Relaxed structures from a DFT study of these cases:
- an O vacancy with added H near the interface of SiO2 on the polar faces of Al0.25Ga0.75N
- an O vacancy near the interface of SiO2 on the polar faces of Al0.25Ga0.75N

They can include metastable forms and reference structures, such as a clean host or a free molecule. Learned potentials proposed many of the starting structures, and made any amorphous part.

A periodic cell (Al20Ga59H7N75O72Si33, charge +3), relaxed in HSE06:
266
Lattice="11.4786 0 0 -0.4415 11.4701 0 0.8757 -0.6175 24.9292" pbc="T T T"
N 8.492 7.189 0.505
N 2.296 8.838 0.465
N 4.622 11.069 0.609
N 9.401 4.158 0.721
N 3.293 5.716 0.742
N 0.159 6.443 0.739
N 5.421 7.937 0.704
N 6.238 4.895 0.775
N 1.876 0.411 0.897
N 7.223 1.906 0.905
N 1.029 3.39 0.892
N 10.752 9.569 0.871
N 7.781 10.323 0.863
N 10.366 1.133 0.963
N 4.131 2.696 0.989
Ga 10.292 7.716 1.24
Ga 4.09 9.303 1.217
Ga 3.742 0.848 1.326
Ga 8.026 5.413 1.259
Ga 1.922 7.035 1.276
Ga 7.213 8.516 1.315
Al 1.051 10.063 1.298
Ga 6.788 0.085 1.366
Ga 9.01 2.393 1.433
Ga 2.784 3.976 1.446
Ga 11.151 4.697 1.367
Al 5.016 6.178 1.387
Al 0.587 1.65 1.487
Ga 5.907 3.172 1.523
Al 9.481 10.858 1.459
N 10.267 7.723 3.23
N 4.098 9.229 3.233
N 1.094 9.986 3.228
N 6.767 0.09 3.332
N 3.717 0.853 3.311
N 11.162 4.689 3.328
N 8.029 5.449 3.264
N 4.999 6.221 3.296
N 1.966 7.015 3.273
N 7.151 8.487 3.273
N 9.435 10.801 3.343
N 0.616 1.641 3.363
N 8.97 2.403 3.393
N 5.904 3.203 3.445
N 2.8 3.996 3.393
Ga 1.946 0.326 3.888
Ga 9.379 4.211 3.937
Al 6.309 4.979 3.922
Al 3.254 5.755 3.91
Ga 0.162 6.489 3.87
Ga 8.504 7.224 3.886
Al 5.411 7.993 3.865
Al 2.38 8.759 3.885
Ga 10.774 9.501 3.862
Ga 7.65 10.272 3.918
Ga 4.561 11.016 3.919
Ga 10.317 1.124 3.955
Ga 7.204 1.872 3.983
Ga 4.115 2.648 3.95
Ga 1.026 3.434 3.961
N 6.308 4.973 5.832
N 3.221 5.761 5.824
N 5.396 8.031 5.792
N 2.394 8.74 5.824
N 10.758 9.513 5.826
N 1.931 0.342 5.861
N 10.312 1.114 5.935
N 7.188 1.84 5.947
N 4.105 2.636 5.908
N 0.99 3.435 5.922
N 9.423 4.208 5.915
N 0.178 6.458 5.863
N 8.506 7.245 5.853
N 7.613 10.306 5.896
N 4.581 11.004 5.901
Ga 2.792 3.965 6.434
Al 11.174 4.708 6.428
Al 1.919 6.991 6.42
Ga 10.285 7.74 6.436
Ga 1.044 10.021 6.438
Ga 9.415 10.765 6.448
Al 6.743 0.076 6.469
Ga 3.697 0.83 6.494
Ga 0.622 1.614 6.48
Ga 8.966 2.399 6.475
Ga 5.877 3.19 6.475
Ga 8.055 5.473 6.497
Ga 4.995 6.254 6.487
Ga 7.155 8.5 6.478
Al 4.123 9.256 6.46
N 11.171 4.686 8.328
N 1.92 6.972 8.344
N 6.729 0.091 8.376
N 2.828 3.928 8.383
N 10.243 7.763 8.394
N 4.15 9.233 8.396
N 1.036 10.082 8.403
N 9.414 10.755 8.43
N 3.667 0.863 8.488
N 0.652 1.566 8.53
N 8.963 2.38 8.487
N 5.84 3.222 8.454
N 8.008 5.448 8.479
N 5.045 6.242 8.498
N 7.106 8.47 8.459
Ga 10.304 1.07 8.905
Ga 1.057 3.45 8.938
Ga 9.408 4.221 8.949
Ga 0.108 6.493 8.903
Ga 7.126 1.875 8.976
Al 4.098 2.667 8.952
Ga 3.268 5.699 9.022
Ga 2.346 8.782 8.952
Ga 7.6 10.263 8.971
Al 1.971 0.293 9.054
Al 6.287 4.948 9.113
Ga 8.486 7.252 9.085
Al 5.394 7.998 9.141
Ga 10.783 9.5 9.058
Ga 4.564 11.016 9.068
N 4.07 2.706 10.809
N 0.128 6.512 10.838
N 1.015 3.38 10.894
N 9.431 4.135 10.93
N 2.252 8.752 10.879
N 7.63 10.28 10.895
N 10.314 1.131 11.024
N 7.223 1.884 10.955
N 3.182 5.743 11.027
N 10.771 9.541 11.037
N 1.948 0.357 11.068
Al 0.613 1.624 11.127
Al 8.965 2.38 11.114
N 6.294 4.915 11.107
Al 1.854 6.999 11.138
N 8.492 7.228 11.06
N 5.306 8.067 11.126
N 4.556 11.007 11.118
Ga 9.388 10.773 11.329
Ga 11.229 4.715 11.404
Ga 3.775 0.96 11.468
Ga 5.807 3.068 11.573
Ga 2.758 3.921 11.649
Ga 8.117 5.412 11.555
Ga 6.818 0.106 11.673
Ga 10.297 7.739 11.721
Ga 7.155 8.541 11.678
Al 3.876 9.293 11.66
Ga 4.946 6.236 11.8
Ga 1.012 10.07 11.918
O 5.248 1.943 13.042
O 2.744 9.484 13.141
H 2.746 3.746 13.168
O 11.445 5.043 13.166
O 7.649 0.109 13.3
H 10.456 7.736 13.258
O 8.754 5.099 13.425
O 7.418 8.907 13.445
O 5.048 6.12 13.634
O 0.153 10.611 13.603
H 8.103 5.343 14.117
Si 10.285 4.872 14.203
Si 7.591 10.306 14.221
Si 5.334 2.296 14.632
O 9.178 10.514 14.639
O 6.487 3.47 14.743
Si 3.079 9.305 14.737
O 10.297 3.357 14.773
O 4.21 10.428 14.846
Si 10.719 10.919 14.863
Si 4.294 6.366 15.041
O 3.576 7.813 14.988
O 3.867 2.753 15.1
O 3.1 5.265 15.232
O 10.318 6.046 15.309
O 11.321 0.966 15.408
O 1.301 3.196 15.516
O 5.813 1.12 15.616
O 6.692 10.312 15.566
Si 11.319 2.562 15.784
Si 2.805 3.764 15.772
O 7.904 5.45 15.85
O 1.897 9.578 15.819
Si 5.277 11.006 15.9
Si 7.204 3.947 16.114
Si 9.141 6.461 16.33
O 8.919 8.086 16.346
O 10.947 9.877 16.349
O 5.267 6.393 16.37
O 8.282 2.881 16.623
O 6.068 4.098 17.235
Si 1.025 9.45 17.16
Si 9.486 9.36 17.176
O 10.759 2.802 17.292
O 3.018 3.764 17.348
O 4.703 10.636 17.348
O 8.489 10.58 17.454
Si 5.697 5.6 17.74
O 9.577 6.091 17.813
Si 9.249 2.777 17.93
O 1.027 7.987 17.851
O 1.311 10.618 18.223
O 7.053 6.069 18.537
O 10.121 9.008 18.609
O 9.049 1.393 18.699
Si 3.131 4.588 18.718
O 4.458 5.53 18.745
Si 8.432 -0.081 18.813
O 1.86 5.584 18.825
Si 5.309 -0.41 18.909
O 6.864 -0.02 19.014
O 8.811 3.964 18.95
Si 8.557 5.568 18.965
O 4.446 0.934 19.16
Si 1.398 7.078 19.216
Si 1.624 -0.355 19.802
O 3.283 3.433 19.813
O 4.445 9.773 19.804
O 2.641 7.83 19.901
O 2.058 1.174 20.03
Si 3.534 1.875 20.137
Si 9.967 9.783 20.064
O 8.582 10.583 20.072
O 11.626 6.866 20.237
O 11.128 10.878 20.217
O 9.014 6.253 20.329
Si 3.262 9.099 20.698
O 2.091 10.212 20.762
Si 10.238 7.03 21.059
O 9.975 8.62 21.144
O 4.311 1.933 21.54
O 5.783 -0.215 22.103
O 3.611 8.629 22.206
Si 5.233 1.19 22.626
O 10.146 6.483 22.598
O 5.375 4.234 23.237
O 6.133 8.656 23.188
O 11.484 4.282 23.317
O 1.557 7.31 23.272
O 10.199 1.924 23.419
O 6.426 1.965 23.403
O 8.79 4.126 23.421
O 2.768 4.707 23.366
O 7.41 6.282 23.406
O 1.55 0.875 23.538
Ga 6.025 10.399 23.533
O 8.211 -0.552 23.593
O 4.673 6.633 23.572
O 8.755 8.346 23.556
Si 2.708 8.373 23.559
O 10.343 10.352 23.636
Ga 7.025 3.734 23.748
Ga 1.205 5.566 23.711
Si 8.967 6.761 23.691
O 2.047 9.869 23.681
O 4.128 0.67 23.768
Si 10.214 3.468 23.828
Ga 11.281 0.596 23.903
Si 4.215 5.09 23.864
Si 6.153 7.25 23.853
Si 8.871 9.864 24.019
Si 2.723 -0.052 24.067
H 8.068 1.263 24.81
H 1.929 2.749 24.797
H 11.57 9.057 24.781
H 5.106 2.118 24.906

A periodic cell (Al20Ga59H7N75O72Si33, net moment 1 μB), relaxed in HSE06:
266
Lattice="11.4786 0 0 -0.4415 11.4701 0 0.8757 -0.6175 24.9292" pbc="T T T"
N 8.49 7.186 0.504
N 2.296 8.845 0.46
N 4.62 11.069 0.6
N 9.397 4.164 0.696
N 3.289 5.723 0.732
N 0.156 6.453 0.72
N 5.419 7.941 0.701
N 6.234 4.9 0.755
N 1.877 0.42 0.878
N 10.366 1.141 0.94
N 7.218 1.912 0.879
N 1.028 3.401 0.861
N 10.752 9.573 0.855
N 7.78 10.329 0.857
N 4.127 2.702 0.963
Ga 10.29 7.722 1.244
Ga 4.089 9.307 1.227
Ga 3.74 0.855 1.322
Ga 11.148 4.706 1.35
Ga 8.023 5.415 1.26
Ga 1.916 7.041 1.277
Ga 7.215 8.521 1.317
Al 1.048 10.072 1.293
Ga 6.789 0.092 1.36
Ga 9.006 2.401 1.415
Ga 2.781 3.981 1.435
Al 5.014 6.181 1.385
Al 9.483 10.864 1.446
Al 0.587 1.662 1.466
Ga 5.902 3.178 1.509
N 8.028 5.464 3.246
N 10.268 7.736 3.22
N 4.099 9.24 3.226
N 1.095 9.997 3.21
N 6.768 0.102 3.308
N 3.719 0.868 3.292
N 0.621 1.658 3.328
N 11.163 4.705 3.293
N 4.999 6.233 3.283
N 1.965 7.028 3.262
N 7.152 8.499 3.264
N 9.438 10.808 3.316
N 8.968 2.419 3.356
N 5.903 3.219 3.419
N 2.8 4.013 3.367
Ga 1.943 0.342 3.882
Ga 10.318 1.138 3.931
Ga 4.114 2.67 3.948
Ga 9.384 4.224 3.929
Al 6.312 4.991 3.922
Al 3.254 5.765 3.912
Ga 0.158 6.497 3.879
Ga 8.506 7.237 3.897
Al 5.416 8.003 3.869
Al 2.377 8.774 3.888
Ga 10.775 9.516 3.869
Ga 7.654 10.288 3.92
Ga 4.567 11.034 3.92
Ga 7.204 1.887 3.972
Ga 1.022 3.451 3.95
N 1.928 0.359 5.828
N 6.316 4.994 5.814
N 3.223 5.776 5.813
N 8.514 7.266 5.847
N 5.406 8.046 5.779
N 2.394 8.758 5.814
N 10.764 9.534 5.816
N 10.31 1.131 5.863
N 7.183 1.857 5.905
N 4.104 2.667 5.885
N 0.985 3.461 5.88
N 9.432 4.233 5.874
N 0.177 6.472 5.851
N 7.617 10.328 5.875
N 4.588 11.025 5.882
Al 1.919 7.002 6.422
Al 4.134 9.273 6.449
Al 6.756 0.103 6.479
Ga 3.691 0.859 6.476
Ga 0.603 1.641 6.475
Ga 8.975 2.414 6.457
Ga 5.886 3.207 6.48
Ga 2.771 3.978 6.452
Al 11.175 4.717 6.451
Ga 8.069 5.484 6.51
Ga 5.002 6.267 6.498
Ga 10.293 7.764 6.457
Ga 7.166 8.527 6.495
Ga 1.045 10.051 6.455
Ga 9.422 10.806 6.455
N 11.177 4.692 8.333
N 1.92 6.984 8.325
N 6.747 0.123 8.37
N 3.665 0.905 8.428
N 0.632 1.6 8.419
N 8.969 2.404 8.374
N 5.852 3.252 8.429
N 2.801 3.941 8.386
N 10.264 7.795 8.402
N 4.167 9.252 8.362
N 1.052 10.115 8.422
N 9.427 10.803 8.393
N 8.023 5.468 8.459
N 5.05 6.268 8.49
N 7.123 8.505 8.458
Al 4.107 2.698 8.932
Ga 0.105 6.489 8.932
Ga 2.372 8.784 8.908
Al 1.946 0.395 9.032
Ga 10.295 1.134 9.004
Ga 7.191 1.928 9
Ga 1.024 3.413 9.027
Ga 9.404 4.19 9.002
Ga 3.267 5.706 9.025
Ga 7.646 10.307 8.999
Ga 4.553 11.06 9.023
Al 6.31 4.972 9.125
Ga 8.501 7.262 9.097
Al 5.412 8.029 9.145
Ga 10.754 9.562 9.071
N 4.072 2.747 10.769
N 2.343 8.717 10.848
N 10.283 1.166 10.926
N 7.222 1.93 10.931
N 9.424 4.143 10.903
N 0.142 6.52 10.856
N 7.682 10.32 10.914
N 1.982 0.413 10.976
N 0.986 3.333 10.972
N 3.192 5.749 11.01
N 8.52 7.269 11.036
N 4.523 11.038 11.014
N 6.305 4.949 11.085
N 5.331 8.097 11.133
N 10.794 9.611 11.07
Al 1.863 6.979 11.166
Ga 6.783 0.14 11.512
Ga 3.794 1.017 11.483
Ga 11.187 4.697 11.491
Ga 1.142 10.076 11.5
Al 0.542 1.572 11.559
Al 8.972 2.418 11.568
Ga 5.809 3.096 11.556
Ga 2.739 3.916 11.64
Ga 8.152 5.43 11.647
Ga 9.405 10.882 11.566
Ga 10.311 7.762 11.736
Ga 7.204 8.568 11.667
Al 3.933 9.35 11.665
Ga 4.968 6.235 11.786
O 5.061 1.98 13.016
H 8.994 2.361 13.142
O 2.764 9.696 13.131
O 11.838 0.952 13.178
H 2.805 3.798 13.162
O 11.39 5.137 13.232
O 7.012 0.002 13.281
H 10.515 7.861 13.26
O 8.698 5.308 13.362
O 7.502 8.947 13.436
O 4.996 6.054 13.612
O 9.137 11.025 13.676
Si 7.526 10.437 14.022
Si 10.085 5.16 14.156
Si 11.014 0.246 14.36
Si 5.198 2.242 14.629
O 3.29 7.662 14.698
Si 3.055 9.244 14.704
O 6.37 3.383 14.776
O 10.119 3.79 15.023
Si 4.174 6.329 14.968
O 4.448 9.991 14.966
O 3.726 2.671 15.145
O 3.041 5.191 15.231
O 10.16 6.388 15.238
O 5.603 0.986 15.545
O 10.756 1.308 15.548
O 6.972 10.502 15.549
O 1.154 3.228 15.608
Si 2.688 3.72 15.798
O 1.912 9.529 15.823
Si 11.079 2.873 15.915
O 7.786 5.506 15.916
Si 5.419 10.903 15.87
Si 7.124 4.006 16.075
O 5.099 6.522 16.326
Si 8.987 6.57 16.311
O 8.69 8.175 16.514
O 8.131 2.929 16.729
O 10.942 9.596 16.679
O 5.939 4.208 17.164
Si 1.004 9.356 17.17
O 2.923 3.76 17.375
Si 9.492 9.304 17.371
O 4.972 10.565 17.375
O 10.624 3.069 17.472
O 8.615 10.645 17.64
Si 5.61 5.709 17.666
O 9.486 6.113 17.778
O 1.111 7.908 17.933
Si 9.1 2.913 18.036
O 1.464 10.513 18.226
O 6.936 6.205 18.513
Si 3.126 4.576 18.731
O 4.385 5.598 18.7
O 8.977 1.521 18.824
Si 8.445 5.702 18.945
O 9.889 8.837 18.87
Si 4.981 10.996 18.931
Si 8.513 -0.01 18.957
O 1.836 5.512 18.997
O 4.515 0.858 19.131
O 8.602 4.087 19.053
O 6.943 -0.064 19.208
Si 1.407 7.039 19.298
Si 1.712 -0.406 19.751
O 3.408 3.396 19.782
O 4.493 9.703 19.804
O 2.117 1.145 19.956
O 2.638 7.784 20.03
Si 3.599 1.825 20.073
Si 9.98 9.789 20.19
O 11.223 10.807 20.169
O 8.931 6.416 20.306
O 11.599 6.866 20.293
O 8.697 10.746 20.269
Si 3.302 9.084 20.723
O 2.18 10.242 20.796
Si 10.199 7.083 21.068
O 10.05 8.675 21.333
O 4.339 1.885 21.502
O 5.79 -0.249 22.109
O 3.652 8.654 22.255
Si 5.244 1.165 22.605
O 10.103 6.45 22.587
O 5.356 4.209 23.239
O 6.156 8.643 23.179
O 11.483 4.285 23.303
O 1.564 7.319 23.264
O 10.209 1.927 23.393
O 6.433 1.952 23.379
O 8.78 4.105 23.398
O 2.761 4.715 23.357
O 7.403 6.264 23.415
O 1.55 0.879 23.52
Ga 6.023 10.38 23.543
O 8.208 -0.558 23.59
O 4.683 6.621 23.562
O 8.74 8.336 23.583
Si 2.707 8.385 23.565
O 10.338 10.355 23.639
O 4.128 0.666 23.747
Ga 7.018 3.726 23.735
Ga 1.197 5.578 23.695
Si 8.958 6.752 23.694
O 2.022 9.871 23.681
Si 10.211 3.47 23.81
Ga 11.282 0.598 23.89
Si 4.209 5.088 23.861
Si 6.155 7.243 23.856
Si 8.868 9.861 24.018
Si 2.721 -0.049 24.05
H 8.057 1.264 24.785
H 1.931 2.765 24.767
H 11.573 9.054 24.765
H 5.096 2.121 24.88

A periodic cell (Al20Ga59H7N75O72Si33, charge -1), relaxed in HSE06:
266
Lattice="11.4786 0 0 -0.4415 11.4701 0 0.8757 -0.6175 24.9292" pbc="T T T"
N 2.267 8.845 0.428
N 8.46 7.191 0.494
N 4.588 11.061 0.573
N 9.363 4.163 0.664
N 6.207 4.896 0.726
N 3.263 5.719 0.694
N 0.124 6.449 0.68
N 5.394 7.933 0.67
N 0.996 3.397 0.831
N 10.718 9.567 0.823
N 7.744 10.324 0.827
N 1.837 0.413 0.855
N 10.333 1.143 0.915
N 7.183 1.908 0.854
N 4.094 2.7 0.94
Ga 7.992 5.412 1.241
Ga 1.886 7.034 1.244
Ga 10.26 7.717 1.221
Ga 4.059 9.298 1.201
Ga 6.754 0.089 1.339
Ga 3.704 0.851 1.294
Ga 11.116 4.702 1.319
Ga 7.18 8.518 1.302
Al 1.013 10.066 1.268
Al 0.553 1.66 1.446
Ga 8.969 2.4 1.39
Ga 2.748 3.979 1.409
Al 4.983 6.175 1.358
Al 9.448 10.861 1.414
Ga 5.868 3.175 1.488
N 7.986 5.451 3.219
N 1.928 7.015 3.22
N 10.228 7.723 3.187
N 7.11 8.489 3.237
N 4.061 9.229 3.19
N 1.055 9.986 3.175
N 6.724 0.096 3.281
N 3.679 0.86 3.26
N 0.58 1.652 3.302
N 8.923 2.414 3.326
N 2.761 4.003 3.336
N 11.121 4.695 3.258
N 4.961 6.221 3.252
N 9.395 10.801 3.28
N 5.86 3.211 3.394
Al 5.373 7.991 3.848
Ga 10.732 9.506 3.836
Ga 1.904 0.331 3.856
Ga 10.273 1.131 3.901
Ga 4.072 2.658 3.932
Ga 0.984 3.447 3.928
Ga 9.345 4.216 3.908
Al 6.27 4.98 3.907
Al 3.215 5.754 3.889
Ga 0.121 6.486 3.852
Ga 8.465 7.224 3.87
Al 2.337 8.76 3.855
Ga 7.61 10.281 3.893
Ga 4.521 11.023 3.898
Ga 7.16 1.881 3.953
N 5.355 8.025 5.749
N 1.88 0.344 5.79
N 10.253 1.123 5.827
N 9.386 4.22 5.848
N 6.267 4.975 5.796
N 3.18 5.758 5.782
N 0.137 6.455 5.809
N 8.463 7.243 5.809
N 2.349 8.739 5.762
N 10.71 9.515 5.769
N 7.559 10.314 5.837
N 7.132 1.847 5.884
N 4.055 2.65 5.864
N 0.944 3.455 5.852
N 4.534 11.01 5.851
Ga 0.554 1.628 6.431
Ga 8.923 2.406 6.439
Ga 2.73 3.968 6.446
Al 11.13 4.708 6.431
Al 1.877 6.991 6.402
Ga 10.246 7.74 6.421
Al 4.077 9.252 6.429
Ga 0.999 10.024 6.42
Ga 9.369 10.787 6.411
Al 6.697 0.089 6.451
Ga 3.636 0.841 6.469
Ga 5.832 3.193 6.477
Ga 8.02 5.467 6.497
Ga 4.95 6.248 6.49
Ga 7.116 8.507 6.461
N 6.678 0.114 8.337
N 11.12 4.679 8.308
N 1.877 6.967 8.285
N 10.208 7.749 8.342
N 4.115 9.224 8.323
N 0.987 10.08 8.346
N 9.355 10.785 8.334
N 3.599 0.878 8.418
N 0.561 1.592 8.358
N 8.906 2.4 8.364
N 5.795 3.231 8.429
N 2.761 3.926 8.377
N 7.968 5.438 8.445
N 7.076 8.477 8.41
N 4.997 6.235 8.47
Ga 10.244 1.105 8.919
Al 4.049 2.673 8.946
Ga 0.079 6.485 8.912
Ga 7.572 10.283 8.945
Al 1.84 0.341 9.006
Ga 7.124 1.904 8.982
Ga 0.977 3.4 8.991
Ga 9.361 4.189 8.991
Ga 3.204 5.707 9.044
Ga 2.302 8.781 8.963
Ga 10.707 9.522 9.024
Ga 4.49 11.011 8.999
Al 6.255 4.956 9.136
Ga 8.455 7.24 9.073
Al 5.362 7.999 9.115
N 4.044 2.684 10.799
N 11.588 6.514 10.824
N 2.33 8.69 10.835
N 1.825 0.453 10.862
N 10.21 1.13 10.863
N 7.19 1.91 10.936
N 0.931 3.362 10.918
N 9.384 4.112 10.931
N 10.608 9.525 10.92
N 7.552 10.314 10.857
N 3.142 5.716 11.035
N 8.451 7.214 11.006
N 4.445 10.991 11.001
N 6.261 4.929 11.099
N 5.341 8.041 11.061
Al 1.83 7.011 11.214
Ga 3.588 0.898 11.251
Al 8.937 2.371 11.36
Ga 9.326 10.792 11.357
Ga 6.671 0.116 11.508
Al 0.503 1.595 11.455
Ga 11.174 4.725 11.472
Ga 5.764 3.092 11.594
Ga 2.692 3.879 11.642
Ga 7.161 8.543 11.623
Al 3.905 9.219 11.644
Ga 8.1 5.422 11.68
Ga 10.252 7.772 11.665
Ga 4.918 6.24 11.801
Ga 0.898 10.033 12.147
O 11.65 1.295 13.134
O 5.308 2.193 13.14
H 2.723 3.721 13.167
O 11.403 5.17 13.213
H 10.382 7.779 13.195
O 6.998 0.034 13.267
H 9.27 2.061 13.321
O 3.301 9.007 13.271
O 8.714 5.235 13.388
O 7.534 8.986 13.375
O 4.987 6.209 13.648
O 9.089 11.114 13.745
Si 10.322 1.082 13.966
Si 7.506 10.455 13.998
Si 10.123 5.238 14.166
Si 5.369 2.384 14.727
Si 3.267 9.157 14.87
O 6.495 3.549 14.971
O 10.239 3.914 15.106
Si 4.369 6.321 15.129
O 4.276 10.387 15.097
O 3.863 2.735 15.214
O 10.195 6.484 15.227
O 3.127 5.254 15.253
O 10.672 1.451 15.49
O 3.768 7.767 15.477
O 6.951 10.476 15.523
O 1.271 3.25 15.648
O 5.855 1.161 15.665
Si 2.802 3.777 15.822
O 1.905 9.431 15.758
Si 5.47 11.047 15.929
Si 11.191 2.95 15.959
O 7.967 5.472 16.096
Si 7.307 3.984 16.283
O 5.405 6.174 16.398
Si 9.108 6.609 16.397
O 8.729 8.193 16.587
O 10.967 9.642 16.703
O 8.364 2.875 16.798
Si 1.044 9.358 17.125
O 3.065 3.83 17.398
Si 9.533 9.346 17.409
O 10.829 3.065 17.544
O 6.249 4.055 17.518
O 5.15 10.653 17.455
O 8.631 10.67 17.707
Si 5.82 5.578 17.85
O 9.676 6.184 17.854
O 1.125 7.938 17.959
Si 9.31 2.896 18.121
O 1.543 10.525 18.17
O 7.115 6.19 18.662
Si 3.232 4.618 18.77
O 4.54 5.578 18.823
O 9.178 1.521 18.937
O 9.932 8.852 18.903
Si 5.538 -0.397 19.001
Si 8.605 0.022 19.049
O 1.952 5.572 18.99
Si 8.647 5.715 19.016
O 8.842 4.103 19.108
O 4.592 0.912 19.174
O 7.038 0.065 19.337
Si 1.5 7.087 19.303
Si 1.779 -0.385 19.684
O 3.429 3.427 19.825
O 4.603 9.762 19.846
O 2.154 1.173 19.886
O 2.748 7.843 19.995
Si 3.623 1.855 20.08
O 11.293 10.831 20.122
Si 10.07 9.797 20.214
O 8.774 10.732 20.345
O 9.099 6.419 20.389
O 11.745 6.877 20.362
Si 3.38 9.141 20.717
O 2.251 10.293 20.753
Si 10.352 7.109 21.138
O 10.214 8.703 21.371
O 4.299 1.897 21.541
O 5.772 -0.24 22.103
O 3.664 8.699 22.263
Si 5.221 1.165 22.615
O 10.198 6.486 22.664
O 6.163 8.638 23.148
O 5.344 4.212 23.202
O 1.571 7.31 23.218
O 11.48 4.25 23.276
O 2.745 4.72 23.317
O 10.173 1.921 23.363
O 6.409 1.952 23.387
O 8.764 4.106 23.354
O 7.414 6.271 23.387
O 1.525 0.882 23.49
O 4.681 6.618 23.523
O 8.736 8.345 23.535
Si 2.688 8.394 23.541
Ga 5.997 10.369 23.528
O 8.179 -0.554 23.564
O 10.31 10.365 23.627
O 4.105 0.643 23.747
Ga 7.002 3.73 23.714
Ga 1.173 5.574 23.66
Si 8.965 6.767 23.688
O 1.973 9.868 23.651
Si 10.187 3.464 23.779
Si 4.193 5.088 23.823
Si 6.152 7.237 23.825
Ga 11.257 0.606 23.87
Si 2.685 -0.056 24.03
Si 8.839 9.866 23.992
H 1.898 2.758 24.737
H 11.541 9.048 24.734
H 8.017 1.26 24.76
H 5.07 2.125 24.859
